Simulation summary

reaction Ru(EtCp)(dmpd)* → Ru(CH3C(CH)CHC(CH2)CH3)(EtCp)* + H* on Ru(0001) precovered with 0.6 (EtCp) per nm², 1.59 nm² cell, dmpd: 2,4-dimethylpentadienyl by harmonic transition-state theory on RPBE//rev-vdW-DF2 (remark: any barrier to entering the layer is left out; may be too fast, as any rise to the separated fragments isn't counted) -> log10(reaction probability per collision from the gas) at 300 °C, site blocking by the layer ignored -20.7
amorphous InGaZnO4 of low density (4.75 g/cm³), In atom (neighbours O at 2.09, 2.18, 2.21, 2.29 and 2.29 Å; nearest metal Ga at 2.96 Å; 1.85 Å from the defect) at an O vacancy (charge +2; the missing O was bonded to 2 In and 1 Ga; nearest metals In at 1.9 Å, In at 2.5 Å, Ga at 2.7 Å, Ga at 3.4 Å and In at 3.8 Å) by LAK ΔSCF on r2SCAN geometries (remark: not checked against measurements; a learned potential made the glass; without the cell's charged background, about 0.2 eV higher per unit of positive charge) -> core-electron binding energy shift ΔCEBE of In 3d from the In mean in the defect-free film 1.13 eV
α-cristobalite SiO₂(101) with a surface fluorine density of 4.9 nm⁻², etch step (*O)3SiF + H(g) → (*O)2SiHF + *O• (H• breaking the Si-O back bond, from the Si side), cell area 1.63 nm² by HSE06-D3(BJ)//r2SCAN+rVV10 (remark: the saddle may be that of another motion) -> calculated electronic band gap of the thin slab in the transition structure, with surface states included 3.35 eV
pristine monoclinic HfO₂(1̄11), C atom (bonded to 2 C and N) of intact adsorbed aniline, coverage = 0.76/nm2 by r2SCAN on r2SCAN+rVV10 geometries -> Q_Bader of C (ground state) 0.23 e, Bader charge of C with the core hole (hole charge included) -0.89 e, Bader electrons gained by the adsorbate upon core-hole creation (overestimates the charge transfer) 0.15